- Au (gold) (Fm-3m), decohesion at a (111) layer of tin atoms substituting for gold, 3.39 Sn atoms/nm² (1 per 4 primitive surface cells), charge-neutral supercell, cleaved between atomic layers 2.38 Å apart: r2SCAN (remark: this method missed its lab check) change in the relaxed work of separation per Sn atom (its segregation energy from the crystal to the new surface, negative if it embrittles) -0.76 eV, relative change in the relaxed work of separation (from the pure crystal's) -23.2 %
- Fe (iron) (Im-3m), decohesion at a (110) layer of tin atoms substituting for iron, 4.55 Sn atoms/nm² (1 per 4 primitive surface cells), charge-neutral supercell, cleaved between atomic layers 1.97 Å apart: r2SCAN on rescaled PBEsol geometries (remark: the same calculation in PBEsol missed its lab check) change in the relaxed work of separation per Sn atom (its segregation energy from the crystal to the new surface, negative if it embrittles) -2.02 eV, relative change in the relaxed work of separation (from the pure crystal's) -27.5 %